DFT results

formula, space group, functional, result
MoGa2Si, P4/nmm, r2SCAN, formation enthalpy -0.14 eV/atom
Sr2NiIrO6, C2/m, r2SCAN+U, calculated bandgap energy 0.77 eV